Ta2W3 (P4/mmm) by r2SCAN → elastic constant (C11) 426 GPa, elastic constant (C12) 197 GPa, elastic constant (C13) 190 GPa, elastic constant (C33) 434 GPa, elastic constant (C44) 90.5 GPa, elastic constant (C66) 85.6 GPa
cubic P6 Ru7 Zr4 (Im-3m) by r2SCAN → states at the Fermi level 0.35 per eV per atom